First-principles data

With PBEsol, we obtain for Ga2Te3 (Cc) a calculated lowest direct bandgap of 0.563 eV. With PBEsol, we obtain for monoclinic Ca3 Ge1 O8 Sr3 (No. 12) an average electron effective mass of 0.39 m_0. Calculations on rhombohedral Ga2 P1 Sb1 (No. 160) with optB86b-vdW yield a mean atomic volume of 24.8 Å³ per atom. Calculations on Ni3AgAu2In6 (R-3) (+4.5% biaxial strain in the (0001) plane, other dimensions held) with PET-MAD-S 1.6 (machine-learned potential) (remark: without LO-TO splitting) yield an ω_max(Γ) of 197 cm-1.